{"compound": "W6Ti", "space_group": "R-3", "method": "optB88-vdW", "average DOS within approximately ±0.2 eV of the Fermi level [states/eV per atom]": 0.504}
{"compound": "Ti2CSb", "space_group": "R-3m", "system": "(11-20) face, 6.4 Å thick film", "method": "LDA (VWN)", "average DOS within approximately ±0.2 eV of the Fermi level [states/eV per atom]": 0.693}
{"compound": "InMgCa", "space_group": "P4/nmm", "system": "(0 0 1) face, 16.4 Å thick film", "method": "rVV10", "remark": "doubtful", "average DOS within approximately ±0.2 eV of the Fermi level [states/eV per atom]": 0.602}
{"compound": "SnZnY2", "space_group": "P21/m", "system": "(0 1 0) face, 6.3 Å thick film", "method": "GGA-PBEsol", "average DOS within approximately ±0.2 eV of the Fermi level [states/eV per atom]": 0.962}
{"compound": "MgY4In3", "space_group": "I4/mmm", "method": "HSE", "average DOS within approximately ±0.2 eV of the Fermi level [states/eV per atom]": 0.442}
{"compound": "InNbS2", "system": "(11-20) film, ca. 8 Å thick, outermost niobium exchanged for vanadium", "method": "HSE", "average DOS within approximately ±0.2 eV of the Fermi level [states/eV per atom]": 0.152, "spin polarization around the Fermi energy [%]": 21.53, "maximum spin magnetic moment on a single atom [μ_B]": 1.876}
{"compound": "CoIrSrB2", "space_group": "I-4m2", "method": "HSE12s", "average DOS within approximately ±0.2 eV of the Fermi level [states/eV per atom]": 0.050}
{"compound": "SrPd2InSn", "system": "(100) film, about 9 Å thick (on the ordered crystal's own axes)", "method": "r²SCAN", "average DOS within approximately ±0.2 eV of the Fermi level [states/eV per atom]": 0.560}
{"compound": "GaAu2BaGe", "space_group": "P4/nmm", "system": "(1 0 0) face, 9.2 Å thick film", "method": "r2SCAN+SOC", "average DOS within approximately ±0.2 eV of the Fermi level [states/eV per atom]": 0.549}
{"compound": "Sn3Ir2", "space_group": "C2/c", "system": "(0 1 0) face, 12.0 Å thick film", "method": "r2SCAN+rVV10", "average DOS within approximately ±0.2 eV of the Fermi level [states/eV per atom]": 0.346}
{"compound": "Ga3CrTi4", "space_group": "I4/mmm", "system": "(1 0 0) face, 10.7 Å thick film", "method": "AM05", "average DOS within approximately ±0.2 eV of the Fermi level [states/eV per atom]": 0.838}
{"compound": "MoW4Nb", "space_group": "P3m1", "system": "(11-20) face, 4.5 Å thick film", "method": "MS-B86bl", "average DOS within approximately ±0.2 eV of the Fermi level [states/eV per atom]": 1.141}